CaIn2SnBi2 (space group Pmc21), (010) face, 10.7 Å film by DFT (PBEsol) => electron work function 2.67 eV
MnNi2Zn (space group Fm-3m), (110) face, 4.0 Å film by HISS (remark: doubtful) => electron work function 3.99 eV
RhCu5 (space group C2/m), (010) face, 3.6 Å film by hybrid DFT (HSE06) => electron work function 4.66 eV
MgZr2 (space group C2/m), (10-11) surface, 5.5 Å film by DFT-LDA => electron work function 3.70 eV
FeRh2Co (space group I-4m2), (100) face, 3.6 Å film by DFT (r2SCAN) => electron work function 4.56 eV
MgPd5Zn2 (space group I4/mmm), (100) face, 10.2 Å film by r²SCAN+D3(BJ)+SOC => electron work function 4.49 eV
ZrTi5 (space group P-62m), (10-10) face, 8.9 Å film by DFT (PBEsol) => electron work function 3.28 eV
Zr6AlAs2 (space group P-62m), (10-10) surface, 6.3 Å film by hybrid DFT (HSE06) => electron work function 3.60 eV
Ba9In4 (space group I4/m), (101) face, 10.8 Å film by DFT (PBEsol) => electron work function 2.27 eV
TiCo4Ge6, film, in (100) orientation,, about 9 Å thick (on the ordered crystal's own axes), with Pd for the outermost Co by DFT (r2SCAN) => electron work function 4.64 eV
Co2AlGe2, film, in (0001) orientation,, about 9 Å thick (on the ordered crystal's own axes), with Sn for the outermost Ge by DFT (r2SCAN) => electron work function 4.21 eV
V5Cr4Ni (space group P4/mmm), (110) surface, 4.1 Å film by BLYP => electron work function 3.85 eV
Mn3Ir (space group Pm-3m), (111) surface, 8.2 Å film by PBEsol+SOC (remark: doubtful) => electron work function 5.15 eV
MgZr3N4 (space group I4/mmm), (100) surface, 9.0 Å film by HISS (remark: doubtful) => electron work function 1.90 eV
Pt2Ni3B2 (space group C2/m), (110) surface, 8.4 Å film by r²SCAN+rVV10 => electron work function 5.41 eV
Mo2IrCo (space group P4/mmm), (110) face, 5.7 Å film by DFT (PBEsol) => electron work function 4.61 eV
RhCu3 (space group I4/mmm), (100) surface, 3.7 Å film by DFT (PBEsol) => electron work function 4.93 eV
CoCuSn4 (space group P4/mmm), (101) face, 7.2 Å film by DFT (r2SCAN) (remark: doubtful: the cells may be in different spin or electronic states, so their differences needn't come from the stated change) => electron work function 4.45 eV
CeAu4Zn2 (space group I4/mmm), (100) face, 6.9 Å film by mBEEF => electron work function 4.60 eV
Ti6Pb2O (space group P-3m1), (10-10) surface, 5.1 Å film by DFT (r2SCAN) => electron work function 4.02 eV
NiTi (space group Pnma), (100) surface, 10.2 Å film by DFT-LDA => electron work function 3.56 eV
ScRhAu2 (space group I-4m2), (100) surface, 4.0 Å film by hybrid DFT (HSE06) => electron work function 4.24 eV
BaZn2Al5 (space group Immm), (100) surface, 8.5 Å film by DFT (r2SCAN) => electron work function 3.71 eV
Na2Ta2SeS3 (space group P3m1), (11-20) face, 8.5 Å film by hybrid DFT (HSE06) => electron work function 3.54 eV
IrIn2O6 (space group Pnnm), (100) face, 10.0 Å film by r²SCAN+D3(BJ)-ATM => electron work function 6.51 eV
RuIr2Co, film, in (100) orientation,, about 8 Å thick ({110} on the underlying tetragonal axes) by hybrid DFT (HSE06) (remark: doubtful) => electron work function 5.11 eV
Y4Zn3Al (space group R-3m), (10-10) face, 4.3 Å film by r²SCAN+D3(BJ) => electron work function 3.21 eV
Zr2Nb2C3 (space group C2/m), (001) surface, 5.3 Å film by DFT-LDA => electron work function 3.31 eV
HfZr2Se3Te3 (space group Cm), nanosheet, 1 layer by DFT-LDA => electron work function 5.23 eV
W3MoC4 (space group P-6m2), (11-20) face, 5.8 Å film by rev-vdW-DF2 => electron work function 4.80 eV
Hf3RhPd2Al3 (space group P-62m), (10-10) face, 18.6 Å film by hybrid DFT (HSE06) => electron work function 3.94 eV
WCo2Ni, (100) film, about 9 Å thick ({110} on the underlying tetragonal axes), with Ir for the outermost Co by DFT (r2SCAN) => electron work function 5.09 eV